DFT results

r²SCAN gives the calcium nickel silver germanide CaNiAgGe [No. 129] an unscreened intraband plasma energy of 4.85 eV, a smallest principal Drude plasma energy ħω_p of 3.66 eV, a lowest plasmon energy ħω_pl of 12.13 eV, a −Re(ε)/Im(ε) at a wavelength of 633 nm of 0.61, an α_s (opaque sample) of 37 % and a fraction of daylight transmitted by a 10-nm-thick film of 42 %. r2SCAN shifted to the HSE06 gap predicts that KTl3Zn2F8 [P-3m1] has an E_onset (direct absorption, α = 1/μm) of 5.24 eV, a calculated optical absorption onset relative to E_g of 0.04 eV, an E_onset (direct absorption, α = 10/μm) of 5.46 eV, a direct contribution to the absorption coefficient at 589 nm of 0.00 per μm and an ideal solar cell efficiency η (thickness L = 0.5 μm, direct absorption) of 0.0 %. r²SCAN predicts that NbBa₂SbO₆ [No. 59] has a b-axis electron effective mass of 0.52 m₀, a m_e* along c of 1.4 m₀ and a m_e*[100] of 2.9 m₀. r²SCAN gives intermetallic WPdPt₄ [No. 47] a DOS at the Fermi level of 0.72 per eV per atom.